MnFeSn2 (Fm-3m) by r²SCAN => mean atomic volume 19 Å3/atom
SnCdSeTe (P63mc), on the lattice of SnZnSeTe by r2SCAN+rVV10 => minimum optical phonon frequency ω_min at the Γ point (imaginary modes negative) 19.93 cm⁻¹